DFT results

crystal	space group	system	functional	remark	result
trigonal Sr$_2$Mg$_6$Zn$_3$	P31m, trigonal	neutral strontium vacancy, 33-atom supercell	PBEsol	-	DOS near E$_F$ (about ±0.4 eV) 0.606 states/eV per atom
tetragonal SrPtGa$_3$	I4mm, tetragonal	-	PET-OMat-S (machine-learned potential)	-	ΔH$_f$ -0.7 eV per atom
trigonal KNaPH	P3m1, trigonal	(11$\bar{2}$0) face, 12.4 Å slab	TM	-	ionization potential 2.7 eV
orthorhombic Sn$_2$Ge$_3$SeTe$_4$	Imm2, orthorhombic	(100) face, 8.4 Å slab	r²SCAN	-	E$_{vac}$ − E$_{CBM}$ 4.2 eV
triclinic ordered MgAs$_{1.75}$P$_{0.25}$	P1, triclinic	-	r²SCAN	-	m$_e$* 0.47 m0
Zr3TiN4	P-1	neutral Zr-on-Ti antisite, 32-atom cell	PBEsol	doubtful: it relaxed to a cell whose proportions differ from the given one's by over 8%	DOS near E$_F$ (about ±0.4 eV) 0.358 states/eV per atom
In5Al2Sb7	Cm	Hg substituting for Al (site 1 of 2), 1 in 6	AM05	doubtful: it includes the strain energy of another functional's geometry	ΔE$_{sub}$ 0.5 eV
TlAsSe3	P2_1, no. 4	(100) facet, 19.1 Å slab	BEEF-vdW	-	calculated band gap 0.9 eV